- Ca2Rh2Zn (100) (C2/c), film thickness 14.1 Å: vdW-DF3-opt2 work function 3.36 eV
- Ti2PtSi2 (100) (P4/mbm), film thickness 12.4 Å: WC work function 3.72 eV
- Sc3Rh4Cu (10-10) (R-3m), film thickness 6.4 Å: SOGGA work function 3.88 eV
- MgSnP (100) (P4/nmm), film thickness 17.5 Å: PBEsol work function 3.89 eV
- SrLaO4 (010) (Cm), film thickness 6.1 Å: HISS work function 5.07 eV
- V2S (P4/nmm), freestanding sheet, 1L: rVV10 work function 4.51 eV
- Sc2HfGe2 (100) (P4/mbm), film thickness 7.1 Å: r2SCAN work function 3.63 eV
- Mg6CuZn (100) (I4/mmm), film thickness 4.4 Å: HSE06 (remark: doubtful) work function 3.59 eV
- MnO2, (001) film, about 10 Å thick: PBEsol (remark: not the ground state) work function 6.66 eV
- SrAg2Te2 (100) (I4/mmm), film thickness 6.3 Å: LDA work function 3.65 eV
- Ba6IrPt (11-20) (R-3), film thickness 7.6 Å: HSE06 work function 2.22 eV
- Rh8Ni (110) (I4/mmm), film thickness 11.3 Å: HSE03 work function 5.13 eV